Computed values

Compound	Space group	Case	Method	Remark	Highest phonon wavenumber at q = 0 (without LO–TO splitting) [cm-1]
Au1 Cu1 O4 Pb2	P4/mmm	-	MACE-MPA-0 (machine-learned potential)	without LO-TO splitting	613
Co1 Mo1	P4/mmm	on the lattice of MoIr	HSE06 hybrid DFT	without LO-TO splitting	220
Al1 Co1 Nb1 Ni1	F4̄3m	+2% uniaxial strain along [111]	DFT (PBEsol)	without LO-TO splitting	334
CsKScBiTe4	P2/m	-	DFT (PBEsol)	without LO-TO splitting	203